DFT results

| crystal | symmetry | case | method | result |
|---|---|---|---|---|
| Ca16Si17N34 | F-43m | Ca vacancy diffusion, path: the easiest | r2SCAN on a learned potential's paths | migration energy 2.06 eV |
| Sr2NiUO6 | P21/c | (10-1) surface, ending in half a plane of O over half a plane of O and O, from the bulk band edges | HSE06 hybrid DFT | ionization potential 6.42 eV |
| YBO2Se | Cmc21 | interstitial H atom (H(i)), in the growth that favours it most | r2SCAN with HSE06 band edges | formation energy with the Fermi level at midgap 1.11 eV |
| Ti2In2O7 | C2/m | electron trapped by its own lattice distortion | r2SCAN meta-GGA | polaron stabilization energy 0.29 eV; energy level below the conduction band minimum 0.94 eV; energy cost of the lattice distortion 0.65 eV; hopping barrier 0.11 eV |